Calculated properties

Q: What does PBE0-D3(BJ) on r²SCAN+rVV10 geometries give for the reaction Si-CH3 + CH3OH → Si-OCH3 + CH4 of one molecule with one Si-CH3 bond in Si36N22C28H54 model of a-SiCN:H at 39 at% H (at one 1.86 Å Si–C bond selected for a low-energy product, attacked Si coordinated by 1 H, 2 N and 1 C, leaving C by 3 H and 1 Si at 105°, 107° and 120° to that bond) (remark: the same calculation in r2SCAN+rVV10 missed its lab check on reaction energies; the glass is a bond-switching model)?
A: The net reaction energy (zero at infinitely separated molecule and glass, byproduct evolved as free gas, exothermic negative) is -1.43 eV.

Q: What does RPBE//rev-vdW-DF2 give for the elementary step SiFN(CH3)2* + * → SiN(CH3)2* + F* on TaSi2(10-12) with Si termination (remark: not checked against measurements)?
A: The energy of reaction with all species adsorbed separately is -0.07 eV.

Q: What does rev-vdW-DF2 give for the surface reaction Si2H6* → SiH3SiH2* + H* over Ru(0001) in the presence of 1.9 adsorbed acac groups per nm² (1.59 nm² cell, acac: acetylacetonate) (remark: not checked against measurements; an adsorbate has partly split; it may split as it lands; an adsorbed state may be short-lived)?
A: The energy of reaction with all species adsorbed separately is -0.11 eV.

Q: What does r²SCAN+rVV10//rev-vdW-DF2 give for the reaction cyclo[CCCH2CHCHCHCH2CH]* + O* → cyclo[CCCH2CHCHCCH2CH]* + OH* on Rh(111) (remark: not checked against measurements; the slab's lower magnetic state isn't used)?
A: The energy of reaction with all species adsorbed separately is 0.18 eV.

Q: What does optB88-vdW//rev-vdW-DF2 give for the TiSi(210) surface reaction SiBrI* → SiI* + Br* (Si-terminated slab, cell edges b < c < a) (remark: not checked against measurements)?
A: The energy of reaction with all species adsorbed separately is 0.07 eV.

Task: estimate the HSE06-D3(BJ)//r²SCAN+rVV10 result for the reaction [CHO2]* + Ru(EtCp)2 → EtCp* + [CHO2]Ru(EtCp) (Ru(EtCp)2 = bis(ethylcyclopentadienyl)ruthenium) at a full inhibitor layer of HCOOH (bound by HCOOH + OH* → CHO2* + H2O; 1.4 per nm²), less one molecule per cell, on methylated a-SiO2 slab modeling SiOCH, bearing 2.8 Si-CH3 groups and 1.4 OH groups per nm² (1.45 nm² surface unit cell) (remark: not checked against measurements; one patch of a glass that a learned potential made; the slab may have a lower form).
Answer: reaction energy from the separated reactants to the adsorbed products 1.96 eV and reaction energy between isolated reactants and isolated products 2.93 eV

Task: estimate the RPBE//r²SCAN+rVV10 result for the reaction 2 As (top layer) → As2(g) + a dimer vacancy (desorption of a group V dimer) at the two atoms of one dimer (bare As and bare As) on clean GaAs(001)-c(4×4)β, strained by +3.0% in its plane (central dimer of the block, 1.35 nm² surface cell) (remark: not checked against measurements; for the first to leave a perfect terrace).
Answer: reaction energy to the separated products 3.40 eV

Task: estimate the HSE06-D3(BJ)//r²SCAN+rVV10 result for the reaction GeH4 → GeH3* + H* on 2×1 reconstruction of the Si0.5Ge0.5 (100) surface terminated with one chlorine per dimerized atom (1.22 nm² surface unit cell) (remark: not checked against measurements; one random arrangement of the alloy).
Answer: reaction energy from the separated reactants to the adsorbed products 0.19 eV

Task: estimate the rev-vdW-DF2 result for *Al(CH2CHCH2)Cl2 → *Al(CH2CHCH2)Cl + *Cl on the Al/Co-terminated CoAl(110) facet (remark: this method puts whole depositions too far uphill).
Answer: energy of reaction with all species adsorbed separately -0.19 eV

Task: estimate the rev-vdW-DF2 result for SiF(a) + H(a) → HF(a) + Si(a) on W(110) (remark: not checked against measurements).
Answer: energy of reaction with all species adsorbed separately 1.92 eV

Task: estimate the r²SCAN+rVV10 result for the reaction Si-O + HCl → Si-Cl + H-O of one molecule with one Si-O bond in organosilicate glass (SiCOH) with one methyl group to three Si (modelled as Si30C10O55H30) (at one 1.65 Å bond picked for a low transition state, with the attacked Si bonded to 3 O and 1 C, and the leaving O to 2 Si at an angle of 122° to the bond) (remark: this method missed its lab check on reaction energies; the glass is a bond-switching model).
Answer: ΔE_rxn (vs. free molecule + empty glass, negative = favourable) 0.17 eV

Q: What does r²SCAN+rVV10 give for the reaction Mo(cht)(CO)3 → Mo(cht)(CO)2* + CO* (Mo(cht)(CO)3 = tricarbonyl(cycloheptatriene)molybdenum) at a full inhibitor layer of 3-hexyne (bound by hexyne → C6H9* + ½ H2; 3.3 per nm²) on clean Mo(110) surface (1.54 nm² surface unit cell) (remark: not checked against measurements)?
A: The reaction energy from the separated reactants to the adsorbed products is -0.44 eV.

Task: estimate the RPBE//rev-vdW-DF2 result for breakdown of CHCCHC already adsorbed on iridium (111) into CCHC* and CH* (remark: not checked against measurements).
Answer: energy of reaction with all species adsorbed separately -0.05 eV

Q: What does r²SCAN on r²SCAN+rVV10 geometries give for the reaction Si-O + H2O → Si-OH + H-O of one molecule with one Si-O bond in amorphous-phase Si2N2O (site selected as typical, Si–O distance 1.64 Å, first shell of 1 O and 3 N for the attacked Si and 2 Si for the leaving O, Si–O–Si = 128°) (remark: the same calculation in r2SCAN+rVV10 missed its lab check on reaction energies; a learned potential made the glass; other bonds change too; the attacked bond doesn't fully break)?
A: The ΔE_rxn (vs. free molecule + empty glass, negative = favourable) is 1.59 eV.

Task: estimate the RPBE//rev-vdW-DF2 result for the elementary step CH3C* + * → CH2C* + H* on RuAl(100) with Al termination (remark: not checked against measurements).
Answer: energy of reaction with all species adsorbed separately 0.19 eV

Q: What does rev-vdW-DF2//r²SCAN+rVV10 give for the reaction O-H* + Ru(tmm)(CO)3 → O-Ru(CO)3(tmm·H)* (Ru(tmm)(CO)3 = tricarbonyl(trimethylenemethane)ruthenium) at a full inhibitor layer of (dimethylamino)trimethylsilane (bound by SiMe3(NMe2) + H* → SiC3H9* + C2H7N; 2.7 per nm²), less one molecule per cell, on W native oxide, modeled as a-WO3 with 4.1 OH/nm² (1.46 nm² surface unit cell) (remark: not checked against measurements; one patch of a glass that a learned potential made)?
A: The reaction energy from the separated reactants to the adsorbed products is 1.40 eV.

Task: estimate the HSE06-D3(BJ)//r²SCAN+rVV10 result for the etch step (*Ge)3GeF + F2(g) → (*Ge)2GeF2 + *GeF (F2 breaking the Ge-Ge back bond) on Ge(111), with one H on each top Ge atom (1.25 nm² cell) (remark: not checked against measurements).
Answer: reaction energy from separated reactants to product -5.40 eV

Task: estimate the HSE06-D3(BJ)//r²SCAN+rVV10 result for the reaction OH* + CF3COOH → O2CCF3* + H2O (surface group's replacement) on α-Al2O3(0001), hydroxylated, 15.3 bridging OH groups/nm² (surface cell area 1.37 nm²) (remark: not checked against measurements).
Answer: energy of the separated products relative to the separated reactants -0.29 eV

Task: estimate the rev-vdW-DF2 result for MoNCl3* → MoNCl2* + Cl* on the Mo/N-terminated β-Mo2N(001) surface (remark: this method puts whole depositions too far uphill).
Answer: energy of reaction with all species adsorbed separately 0.15 eV

Task: estimate the rev-vdW-DF2//r²SCAN+rVV10 result for the reaction O-H* + HfCl4 → O-HfCl3* + HCl at a full inhibitor layer of butanethiol (bound by BuSH + OH* → C4H9S* + H2O; 5.7 per nm²), less one molecule per cell, on OH-covered wurtzite CoO(0001) (5.7 bridging OH/nm²) as a model for the native oxide on Co (1.40 nm² surface unit cell) (remark: not checked against measurements; this method nearly closes the oxide's gap).
Answer: reaction energy between isolated reactants and isolated products 0.17 eV

Task: estimate the r²SCAN+rVV10//rev-vdW-DF2 result for the reaction Ti(CH3CH(CH3)OH)(CH3CH(CH3)O)(NH)* → Ti(CH3CH(CH3)O)(NH)* + CH3CH(CH3)OH* on N/Ti-terminated TiN(100) (remark: this method puts whole depositions too far uphill).
Answer: energy of reaction with all species adsorbed separately 0.20 eV

Task: estimate the r²SCAN+rVV10//rev-vdW-DF2 result for the decomposition C2H6* → C2H5* + H* over Si-terminated PtSi(011), indexed with b < a < c (remark: not checked against measurements).
Answer: energy of reaction with all species adsorbed separately -1.39 eV

Q: What does HSE06-D3(BJ)//r²SCAN+rVV10 give for the reaction N-H* + MoO2Cl2 → N-MoO2Cl* + HCl at a full inhibitor layer of dichlorodimethylsilane (bound by SiMe2Cl2 + H* → SiC2H6Cl* + HCl; 2.6 per nm²), less one molecule per cell, on a-Si3N4 with an areal density of 4.3 per nm² for NH2 and 4.3 per nm² for NH (1.16 nm² surface unit cell) (remark: not checked against measurements; its edge-sharing tetrahedra may be unusually reactive; one patch of a glass that a learned potential made; the slab has a lower form)?
A: The reaction energy between isolated reactants and isolated products is 0.00 eV.

Q: What does r²SCAN on r²SCAN+rVV10 geometries give for the reaction Si-C + HF → Si-F + H-C of one molecule with one Si-C bond in Si46N32C26H28 model of a-SiCN:H at 21 at% H (averaged over 3 representative bonds) (remark: the same calculation in r2SCAN+rVV10 missed its lab check on reaction energies; the glass is a bond-switching model; this glass's gap and easiest reactions may be those of defects; many such bonds gave no path)?
A: The ΔE_rxn (vs. free molecule + empty glass, negative = favourable) is 0.22 eV.